Simulation summary

Calculations on a Sc–N defect pair (Sc_Al–N_i) in aluminum nitride (charge 0, spin 1/2, about Cs symmetry, nucleus: Al with 5 N at 1.88 to 2.03 Å, 2.01 Å from the atom with the most spin) with PBEsol on HSE06 geometries yield a ²⁷Al nuclear quadrupole coupling constant (NQCC) of 11.5 MHz and a net spin within the atom's Voronoi cell of 0.025 electrons.

With PBEsol on HSE06 geometries, we obtain for a C–Ge defect pair (CAl–GeAl) in alpha-aluminum oxide in R-3c (charge +1, spin 1/2, about C3 symmetry, nucleus: Al with 6 O at 1.79 to 2.16 Å, 3.14 Å from the atom with the most spin, mean of 3 alike) a ²⁷Al nuclear quadrupole coupling constant (NQCC) of 6.57 MHz and a net spin within the atom's Voronoi cell of 0.009 electrons.